Computed values

4H-SiC, substitutional Hg impurity at the Si site, 4H polytype, charge +1, spin 3/2, on the hexagonal site of Si, about C3v symmetry, nucleus: Si with 4 C at 1.86 to 1.88 Å, 1.86 Å from the atom with the most spin, mean of 3 alike, the lower in isotropic coupling's size of 2 such
functional: PBEsol on HSE06 geometries
remark: the isotropic part lacks core polarization
²⁹Si isotropic hyperfine coupling constant: 3.62 MHz
axial spin-dipolar term b of the ²⁹Si A-tensor (A∥ = a$_{iso}$ + 2b): -0.28 MHz